| Compound | Case | Method | Remark | Result |
|---|---|---|---|---|
| Mg_Ga near the Al₂O₃/GaN(0001) interface | Al₂O₃/GaN interface 1, gallium-polar (0001) orientation of the GaN, 3.5 Å into the GaN | HSE06 | one site in one model; involves a charge at which the stack's own anions bond to each other; this method missed its lab check | transition level above valence band of GaN (+1/-1) 0.45 eV |
| nitrogen vacancy with an added fluorine atom near the interface of Si₃N₄ deposited on the polar faces of GaN | Si₃N₄/GaN interface 1, gallium-polar (0001) orientation of the GaN, 3.9 Å into the GaN | HISS | one site in one model; a metastable level in HSE06; the same calculation in HSE06 missed its lab check | transition level above valence band of GaN (+2/+1) 3.14 eV; transition level above valence band of GaN (+1/0) 2.86 eV |